DFT results

compound  space group  functional  mean electron mass [electron masses]
MnSe  P4/nmm, #129  r²SCAN+rVV10  1.20